According to RPBE, Li_i in germanium-I (Td-symmetric defect with net charge +1, using measured cell parameters) has a mean bond length d_Li–Ge from the defect Li to its 4 nearest Ge atoms (64-atom host supercell, 1×1×1 k-mesh) of 2.540 Å.